Calculated properties

compound	symmetry	case	method	result
COSe	R3m, No. 160	+4.5% biaxial (10-10) strain at constant perpendicular cell length	HSE06+D3	mean distance to the nearest neighbour 1.340 Å; shortest distance from C to its first shell of neighbours 1.158 Å; longest distance from C to its first shell of neighbours 1.158 Å
Y2Hg2In	P4/mbm, No. 127	-4.5% biaxial (100) strain at constant perpendicular cell length	r²SCAN	mean distance to the nearest neighbour 2.894 Å; shortest distance from In to its first shell of neighbours 2.967 Å; longest distance from In to its first shell of neighbours 3.109 Å
InSb3S2Se2Te2	Cm, No. 8	at the lattice parameters of BiSb3S2Se2Te2	r²SCAN+D3(BJ)	mean distance to the nearest neighbour 2.722 Å; mean distance from the In site to its 6 nearest neighbours 2.790 Å
silicon monotelluride	C2, No. 5	+1% axial strain along [100] at fixed cross-section	HSE06+D3	mean distance to the nearest neighbour 2.454 Å; shortest distance from Te to its first shell of neighbours 2.524 Å; longest distance from Te to its first shell of neighbours 2.526 Å
PbMg2ZnTe4	Pmm2	on the lattice of HgMg2ZnTe4	HSE06	mean distance to the nearest neighbour 2.710 Å; mean distance from the Pb site to its 4 nearest neighbours 3.054 Å
LaCuAg3Si2	Amm2, No. 38	+3% biaxial (001) strain at constant perpendicular cell length	r²SCAN	mean distance to the nearest neighbour 2.633 Å; shortest distance from Ag to its first shell of neighbours 2.572 Å; longest distance from Ag to its first shell of neighbours 3.102 Å
Ti4VAl3	I4/mmm	on the lattice of Ti4VGa3	r²SCAN	mean distance to the nearest neighbour 2.686 Å; mean distance from the Al site to its first shell of neighbours 2.859 Å
Sn5C3Ge2	P3m1, No. 156	shear strain of +2.25% between the [1-100] and [11-20] directions	PBEsol	mean distance to the nearest neighbour 2.279 Å; shortest distance from Sn to its first shell of neighbours 2.191 Å; longest distance from Sn to its first shell of neighbours 2.300 Å
Fe2Ni3Cu	P4/mmm, No. 123	+1.5% biaxial (110) strain at constant perpendicular cell length	PBEsol	mean distance to the nearest neighbour 2.482 Å; shortest distance from Ni to its first shell of neighbours 2.474 Å; longest distance from Ni to its first shell of neighbours 2.540 Å
LaBaO2Br	I4mm, No. 107	at the lattice parameters of LaPbO2Br	r²SCAN	mean distance to the nearest neighbour 2.589 Å; mean distance from the Ba site to its 4 nearest neighbours 2.514 Å
BaSiF6	R-3	on the lattice of SrSiF6	r²SCAN	mean distance to the nearest neighbour 1.827 Å; mean distance from the Ba site to its 6 nearest neighbours 2.751 Å
2Ha-tantalum(IV) selenide	-	-3% axial strain along [11-20] at fixed cross-section	r²SCAN+D3(BJ)	mean distance to the nearest neighbour 2.572 Å; shortest distance from Se to its first shell of neighbours 2.572 Å; longest distance from Se to its first shell of neighbours 2.592 Å